Computed values

1. surface reaction CH3CH2OH(ads) → CH2CH2OH(ads) + H(ads) on Rh(111) precovered with 1.9 ethylcyclopentadienyl groups per nm², 1.57 nm² cell: harmonic transition-state theory on optB88-vdW//rev-vdW-DF2 (remark: the same calculation in rev-vdW-DF2 missed its lab check on clean surfaces' barriers; any barrier to entering the layer is left out) log₁₀ of the reaction probability per gas-surface collision at 300 °C, without blocking by the layer -5.0
2. orthorhombic iridium monosilicide (Pnma, no. 62), Cl trapped at a vacancy of Ir, Cl next to 4 Si and 1 Ir, including the vacancy's formation, Cl taken from Cl2 gas, removed Ir referred to the pure element: PBEsol on rescaled r2SCAN geometries (remark: not checked against measurements) solution energy without ZPE correction 3.07 eV, E_sol incl. r2SCAN ZPE 3.11 eV
3. amorphous SiO2 with 4.1 OH per nm², band of the rock of CH3 bonded to C (mixed with the C-C stretch of CH2 bonded to C and Si; wag of CH2 bonded to C and Si; one mode per cell) at the reacting site after the step O-H* + O-Si(nPr)Cl2* → (O)2Si(nPr)Cl* + HCl (earlier: Si(nPr)Cl3 binds at O-H and loses Cl as HCl), 1.5 nm² cell: r2SCAN+rVV10 (remark: not checked against measurements; one small patch, and a learned potential made the glass; the product may have lower forms) absolute IR intensity A per cell (E-field perpendicular to the surface) 0.1 km/mol
4. β-ZrF4(100) slab with one ZrF4 unit added, ligand transfer F* + TiCl4 → Cl* + TiFCl3, which hands Cl to the added Zr atom (originally bonded to 6 F; already with 1 Cl in place of as many F), 1.54 nm² cell: r2SCAN+rVV10 bond length of the newly formed Cl–Zr bond in the product state 2.33 Å